Computed values

| Crystal | Space group | System | Method | Remark | Result |
|---|---|---|---|---|---|
| monoclinic HfTe₃ | No. 11 | Sn_Hf center, x_Sn = 25% | rMS-RPBEl | - | density of electronic states g(E) within roughly 0.4 eV on either side of the Fermi level 0.460 states/eV per atom |
| hexagonal Co₃Ga₂La | No. 191 | In_Ga center, sublattice concentration 1/12 | r²SCAN+rVV10 | - | density of electronic states g(E) within roughly 0.4 eV on either side of the Fermi level 0.717 states/eV per atom; degree of spin polarisation around EF -39.62 %; net μ_spin per cell 17.58 μB; highest spin magnetic moment among all atomic sites 1.739 μB |
| hexagonal ordered ZrPtGa₀.₅Al₀.₅ | No. 187 | - | optB88-vdW | - | density of electronic states g(E) within roughly 0.4 eV on either side of the Fermi level 0.669 states/eV per atom |
| Ta2AlC MAX phase | P63/mmc | Si substituting for C, 1 in 8 | DFT (PBEsol) | - | density of electronic states g(E) within roughly 0.4 eV on either side of the Fermi level 0.342 states/eV per atom |
| cubic Co₂FeGa | No. 225 | - | HISS | - | density of electronic states g(E) within roughly 0.4 eV on either side of the Fermi level 0.391 states/eV per atom; degree of spin polarisation around EF -45.55 %; highest spin magnetic moment among all atomic sites 3.350 μB |
| tetragonal La₂SbTe₃ | No. 129 | - | HSE06 hybrid DFT | - | density of electronic states g(E) within roughly 0.4 eV on either side of the Fermi level 0.148 states/eV per atom |
| ScAu2Al | Fm-3m | Pb substituting for Al, 1 in 8 | mBEEF | - | density of electronic states g(E) within roughly 0.4 eV on either side of the Fermi level 0.367 states/eV per atom |
| trigonal C₄SiTi₂W | No. 156 | Cr_W center, sublattice concentration 1/4 | r²SCAN+rVV10 | doubtful: the average over energy may be far from the value at the Fermi level itself, and can even change the other way | density of electronic states g(E) within roughly 0.4 eV on either side of the Fermi level 0.240 states/eV per atom; degree of spin polarisation around EF -7.44 % |